Simulation summary

O-for-S substitution in suspended single-layer SnS with puckered (phosphorene-like) structure / HSE (remark: such sites, shapes and spins missed their lab check) / μ$_{spin}$, net, at charge +2: 0.0 μ_B / shortest O–Sn interatomic distance at charge +2: 2.14 angstrom / net atomic charge of O from Bader analysis, charge state +2: -1.33 e / μ$_{spin}$, net, at charge +1: 1 μ_B / shortest O–Sn interatomic distance at charge +1: 2.04 angstrom / net atomic charge of O from Bader analysis, charge state +1: -1.32 e
near-interfacial V_O in an amorphous HfO$_{2}$/InGa$_{3}$Zn$_{2}$O$_{8}$ bilayer, both layers amorphous, d = 5.0 Å from interface 1 into a-InGa$_{3}$Zn$_{2}$O$_{8}$, first shell 2 Ga / 1 Zn / HSE (remark: one site in one model) / total spin magnetisation in charge state +1: 1 μ_B / closest Ga···Zn approach across the vacancy at charge state +1: 3.16 angstrom / peak single-atom spin from Hirshfeld population analysis, on Ga, in the +1 charge state: 0.42 μ_B
an N vacancy near the interface of pseudomorphic Al0.5Ga0.5N on GaN(0001), 6.2 Å into the GaN from interface 2, the N face, (000-1), of GaN against Al0.5Ga0.5N, at a site bonded to 4 Ga / HSE (remark: one site in one model) / total spin magnetisation in charge state 0: 1 μ_B / shortest Ga-Ga distance across the vacancy in charge state 0: 2.92 angstrom / peak single-atom spin from Hirshfeld population analysis, on Ga, in the 0 charge state: 0.15 μ_B
H_i near the HfO$_{2}$/SiO$_{2}$/Si$_{0.5}$Ge$_{0.5}$(001) interface (Si$_{0.5}$Ge$_{0.5}$ strained to Si), 0.3 Å into the Si0.5Ge0.5 from interface 1, the upper (001) face of Si0.5Ge0.5 against SiO2, bonded to 1 Ge + 1 Si at charge +1, bonded to 1 Si at charge -1 / HSE (remark: one site in one model) / total spin magnetisation in charge state 0: 1 μ_B / shortest interatomic distance from the H atom to a bonded neighbour, Si, charge state 0: 1.481 angstrom / IAO-based partial atomic charge on H at total charge 0: -0.15 e / peak single-atom spin from Hirshfeld population analysis, on Ge, in the 0 charge state: 0.43 μ_B
a vacancy of Se beside a vacancy of Se in the same plane in free-standing monolayer 1T-ZrSe2 / HSE (remark: the spin is unsure; a carrier spreads over the cell; such sites, shapes and spins missed their lab check) / μ$_{spin}$, net, at charge +2: 2 μ_B / μ$_{spin}$, net, at charge +1: 3 μ_B
O vacancy whose neighbors include 2 N in place of 2 O, near the interface of a-HfO$_{2}$ on a-In$_{2}$O$_{3}$, 2.0 Å deep in a-HfO$_{2}$, measured from interface 1 / HSE (remark: one site in one model) / total spin magnetisation in charge state +2: 0.00 μ_B
O vacancy whose neighbors include 2 N in place of 2 O, near the interface of a-HfO$_{2}$ on a-In$_{3}$GaZn$_{2}$O$_{8}$, 0.1 Å deep in a-HfO$_{2}$, measured from interface 1 / HSE (remark: one site in one model; the defect moves or rebonds away from this site) / total spin magnetisation in charge state +3: 1 μ_B / peak single-atom spin from Hirshfeld population analysis, on N, in the +3 charge state: 0.42 μ_B
an O vacancy with added H near the interface of amorphous SiO2 on amorphous InGaZnO4, 5.6 Å into the amorphous SiO2 from interface 1 / HSE (remark: one site in one model; the passivant doesn't stay bonded at the defect; its depth differs with its charge) / total spin magnetisation in charge state +2: 1 μ_B / shortest interatomic distance from the H atom to a bonded neighbour, O, charge state +2: 0.991 angstrom / IAO-based partial atomic charge on H at total charge +2: 0.41 e / peak single-atom spin from Hirshfeld population analysis, on Si, in the +2 charge state: 0.71 μ_B
S-substitutional B in freestanding ML 1T-HfS$_{2}$ / HSE (remark: a carrier spreads over the cell; such sites, shapes and spins missed their lab check) / μ$_{spin}$, net, at charge 0: 1 μ_B / shortest B–S interatomic distance at charge 0: 1.95 angstrom / net atomic charge of B from Bader analysis, charge state 0: -0.29 e
regular Si-Si bond with added 2 H near the interface of SiO2 on Si(001) (model 2), 1.9 Å from interface 1 on the Si side / HSE (remark: one site in one model; the defect moves or rebonds away from this site) / total spin magnetisation in charge state 0: 0.00 μ_B
isolated Cl atom on free-standing pristine single-layer 1H-WS$_{2}$, at the landing position / rev-vdW-DF2 on r2SCAN+rVV10 geometries / total magnetic moment: 1 μ_B
V_O + F near the interface of a-Al$_{2}$O$_{3}$ on a-In$_{3}$GaZn$_{2}$O$_{8}$, 1.3 Å deep in a-In$_{3}$GaZn$_{2}$O$_{8}$, measured from interface 1 / HSE (remark: one site in one model) / total spin magnetisation in charge state +1: 0.00 μ_B / shortest interatomic distance from the F atom to a bonded neighbour, Ga, charge state +1: 1.902 angstrom / IAO-based partial atomic charge on F at total charge +1: -0.50 e